{"formula": "tetragonal InBi₂O₄Br", "sg": "P4/mmm", "xc": "r2SCAN", "lowest optical phonon at the zone centre (negative if imaginary) [cm⁻¹]": 34.38}